Simulation summary

Crystal  Symmetry  Case  Theory  Remark  Result
Sc3Ni4Ge4  Immm  r2SCAN structure, axes a < b < c  r2SCAN+SOC + Boltzmann transport with a constant relaxation time  the same calculation in r2SCAN missed its lab check on Hall coefficients for a constant mean free path  ordinary low-field Hall coefficient R$_H$ for B ∥ a at 295 K (negative for electrons) 3.26 ×10⁻¹⁰ m³/C; ordinary low-field Hall coefficient R$_H$ for B ∥ b at 295 K (negative for electrons) 2.47 ×10⁻¹⁰ m³/C; ordinary weak-field Hall coefficient at 295 K with the field along the c axis (negative for electron-like carriers) 1.52 ×10⁻¹⁰ m³/C; ordinary Hall coefficient R$_0$ in the weak-field limit at 295 K, averaged over directions (negative for electron-like carriers) 2.41 ×10⁻¹⁰ m³/C
Sc2Pd  Fd-3m  r2SCAN structure  r2SCAN + Boltzmann transport with a constant relaxation time  this method missed its lab check on Hall coefficients for a constant mean free path; it has a gap, or nearly one, in some functional, so may be no metal  ordinary R$_H$ at 295 K (low-field limit, negative if electron-like) 3.81 ×10⁻¹⁰ m³/C
L12 Pt$_3$Sc  Pm-3m, no. 221  -  PBEsol + Boltzmann transport with electron-phonon scattering  the same calculation in r2SCAN missed its lab check on Hall coefficients for a constant mean free path  ordinary R$_H$ at 295 K (low-field limit, negative if electron-like) 2.35 ×10⁻¹⁰ m³/C; lattice-scattering-limited Hall mobility at 295 K 16 cm²/Vs
MnP-type RhSi  -  r2SCAN-optimized geometry with lattice parameters b < a < c  LAK + Boltzmann transport with a constant mean free path  the same calculation in r2SCAN missed its lab check; the mean Hall coefficient's sign depends on the scattering that is assumed; so anisotropic that a polycrystal's value can lie far from the mean  ordinary low-field Hall coefficient R$_H$ for B ∥ a at 295 K (negative for electrons) 1.43 ×10⁻¹⁰ m³/C; ordinary low-field Hall coefficient R$_H$ for B ∥ b at 295 K (negative for electrons) 1.72 ×10⁻¹⁰ m³/C; ordinary weak-field Hall coefficient at 295 K with the field along the c axis (negative for electron-like carriers) -4.90 ×10⁻¹⁰ m³/C; ordinary Hall coefficient R$_0$ in the weak-field limit at 295 K, averaged over directions (negative for electron-like carriers) -0.584 ×10⁻¹⁰ m³/C